{"formula": "KYO2", "sg": "R-3m", "case": "(10-17) surface", "xc": "r2SCAN", "surface energy [J/m2]": 0.76}